First-principles data

## SiPF7 (#198)
r2SCAN meta-GGA results
density ρ: 2.23 g/cm3
energy above the lowest-energy combination of other phases: 17 meV per atom
cohesive energy of the solid: 4.56 eV/atom

## platinum ditelluride (PtTe2) (#164)
rev-vdW-DF2 results
density ρ: 9.93 g/cm3
energy above the lowest-energy combination of other phases: -72 meV per atom
DOS at the Fermi level: 0.46 per eV per atom
expt.: density 9.8 g/cm³ (CdI2 type, single crystal, slightly Pt-deficient, trace S, hydrostatic weighing)